{"formula": "Nb4BSe5", "sg": "C2/m", "xc": "r²SCAN", "elastic constant C44 [GPa]": 55.8, "elastic constant C55 [GPa]": 40.2, "elastic constant C66 [GPa]": 47.4, "elastic constant C15 [GPa]": 4.9, "elastic constant C25 [GPa]": -10.3, "elastic constant C35 [GPa]": -15.5}
{"formula": "CsPuSnCl6", "sg": "C2", "xc": "HSE", "calculated bandgap energy [eV]": 3.47}